Within r2SCAN+rVV10, the Ti-ended Ti$_2$AlC(0001)/Ca(111) interface is found to have a work of separation of 2.17 J/m², a work of adhesion (at most twice the metal's surface energy) of 1.12 J/m², a contact angle of 0 degrees and a spacing of 2.90 Å.
Within r²SCAN, ZnO(10-10) covered by NiGe is found to have an interface energy of 1.05 J/m².
P6$_3$/mmc NiAs(10-10)/F-43m ZnSe(110) was studied in r2SCAN+rVV10 with HSE06 band edges (remark: this method failed a lab check: a barrier's change between two metals on one substrate), where its electron barrier equals 1.11 eV and its hole barrier equals 1.23 eV.
Within r2SCAN with hybrid band edges, a-B$_2$Si$_2$O$_7$ on a 4H-SiC substrate (remark: a learned potential made the glass; this method failed a lab check: barrier for electrons) is found to have an electron barrier of 3.812 eV.
P42/mnm MoO2(101) on Pnnm RuP2(010) was studied in r2SCAN+rVV10, where its shortest distance across equals 2.20 Å and its interface dipole equals -1.34 eV.
the ThO$_2$(110)/Ga(010) interface was studied in r2SCAN+rVV10, where its spacing equals 2.67 Å.
Within r2SCAN+rVV10, the Pca2$_1$ HfO$_2$(100)/Pnma NiSi(001) interface (remark: an idealized interface; this method failed its lab check) is found to have an inverse interface capacitance with frozen ions of 0.4 m²/F and an added equivalent oxide thickness with frozen ions of 0.1 Å.
Pnma SrHfO3(010) on P-6m2 WC(10-10) was studied in r2SCAN+rVV10 (remark: an idealized interface; this method failed its lab check), where its inverse interface capacitance with relaxed ions equals -0.6 m²/F and its added equivalent oxide thickness with relaxed ions equals -0.2 Å.
Within r2SCAN+rVV10, the P4$_2$/n Zr$_3$Si(110)/P6$_3$/mmc Cd(0001) interface is found to have a work of separation of 2.39 J/m², a shortest distance across of 2.88 Å and a contact potential of -0.07 eV.
Within r²SCAN, a-Y$_{0.7}$B$_{0.3}$O$_{1.09}$N$_{0.27}$ on a 4H-SiC substrate (remark: a learned potential made the glass) is found to have an insulator density of 4.380 g/cm³ and an insulator's optical permittivity of 3.746.
Within r2SCAN with HSE06 band edges, the interface between crystalline Ni$_3$Al and a-ZrO$_2$, interfacial oxygen 4.5 nm⁻² (remark: a learned potential made the glass; doubtful) is found to have a hole barrier of 3.339 eV.
I4/mcm W$_2$B(001)/Fm-3m CaF$_2$(110) was studied in r2SCAN+rVV10 with HSE06 band edges (remark: this method failed a lab check: a barrier's change between two metals on one substrate), where its electron barrier equals 3.21 eV and its hole barrier equals 6.28 eV.
F-43m ZnSe(110) on F-43m AlP(110) was studied in HSE06 (remark: this method missed its lab check), where its conduction offset (film less substrate) equals 0.05 eV.
Within r2SCAN+rVV10, the Pm-3m TiIr$_3$(100)/Cm InGa$_3$N$_4$(010) [wurtzite (11-20)] interface (remark: this method failed a lab check: work of separation) is found to have a work of separation of 3.68 J/m².
Within r2SCAN with HSE06 band edges, Si(110) covered by HfB$_2$ (remark: this method failed its lab check) is found to have an electron barrier of 0.38 eV and a hole barrier of 0.74 eV.
Within r2SCAN with HSE06 band edges, Si(001) covered by Rh$_2$Si, with Ir segregation (remark: this method failed its lab check) is found to have an electron barrier of 0.72 eV and a hole barrier of 0.40 eV.